{"formula": "FeGa3", "sg": "P42/mnm", "case": "Au substituting for Ga (2-fold site), 4.17% Au", "xc": "DFT-r2SCAN", "remark": "doubtful", "unit cell dimension a [Å]": 6.233, "cell parameter along the c axis [Å]": 6.500, "average nearest-neighbor distance at the 2-coordinate dopant site [Å]": 2.568, "atomic volume change ΔΩ/Ω0 [%]": 1.601}
{"formula": "LiTiP2O7 (lithium titanium pyrophosphate)", "sg": "P2_1", "case": "Si at the P position (SiP) (site 2 of 2), sublattice concentration 1/8", "xc": "DFT-r2SCAN", "unit cell dimension a [Å]": 4.898, "unit-cell parameter b [Å]": 8.159, "cell parameter along the c axis [Å]": 7.028, "average nearest-neighbor distance at the 4-coordinate dopant site [Å]": 1.627, "atomic volume change ΔΩ/Ω0 [%]": -0.876}